Q: What does r2SCAN meta-GGA give for the (110) surface of WCo2Be [Fm-3m]?
A: The surface formation energy is 3.04 J/m².

Task: estimate the r2SCAN meta-GGA result for the (0001) surface of V2Pt2C [P-3m1].
Answer: E_vac − E_F 4.63 eV

Q: What does r2SCAN+rVV10 give for the silver tantalum vanadium oxide AgTa₃V₂O₁₃ [Cm]?
A: The theoretical density is 5.58 g/cm^3, the ΔE vs. competing phases is 26 meV atom⁻¹ and the cohesive energy is 6.62 eV/atom.

Task: estimate the r2SCAN+rVV10 result for the tin antimonide Sn₄Sb₃ [R3̄m].
Answer: cell volume per atom 29.0 Å³ per atom

Q: What does r2SCAN+rVV10 give for a (0001)-oriented Pb₂(BF₄)F₃ surface [R3̄m] (remark: perhaps lowered by a distortion)?
A: The surface formation energy is 0.13 J/m².

Task: estimate the r2SCAN meta-GGA result for a neutral Dy monovacancy in dysprosium ruthenium silicide DyRuSi₂ [Cmcm] (in the dysprosium-rich limit).
Answer: formation enthalpy 4.56 eV

Task: estimate the r2SCAN meta-GGA result for a (110)-oriented lutetium disilicate surface [Fd3̄m] (against: GaAs).
Answer: ionization energy (IE) calculated with a semilocal XC functional 6.28 eV and electron affinity E_ea calculated with a semilocal XC functional 0.58 eV

Q: What does r2SCAN meta-GGA give for the magnesium niobium oxide Mg₃Nb₂O₈ [C2/m]?
A: The theoretical density is 4.19 g/cm^3, the ΔE vs. competing phases is 47 meV atom⁻¹ and the cohesive energy is 6.08 eV/atom.

Q: What does r2SCAN meta-GGA give for GePoO₄ [I4₁/amd]?
A: The magnetic moment per atom is 0.00 μ_B/atom.

Task: estimate the r2SCAN+rVV10 result for B4AsP3 [Pmn21].
Answer: formation energy per atom -0.38 eV/atom

Q: What does r2SCAN meta-GGA give for Ta4Au4C3 [R-3m]?
A: The formation energy per atom is -0.45 eV/atom.

Q: What does HSE06 hybrid DFT give for Ag₁₅GaSn₇TcSe₈S₁₆ [P1]?
A: The calculated minimum direct band gap is 1.00 eV.

Task: estimate the r2SCAN+U+rVV10 result for thorium ditelluride [P3̄m1].
Answer: modulus of rigidity 12 GPa and Young's modulus 30 GPa

Task: estimate the r2SCAN meta-GGA result for Ta3NbHg [P4/nmm] (no spin).
Answer: formation energy per atom 0.07 eV/atom

Q: What does r2SCAN+rVV10 give for YSiTe₃ [R3̄] (element: Te)?
A: The Te vacancy formation energy E_vac at the surface is 2.53 eV.

Q: What does r2SCAN+U give for ZnV₂TeO₈ [P2₁/c]?
A: The formation energy per atom is -1.87 eV/atom.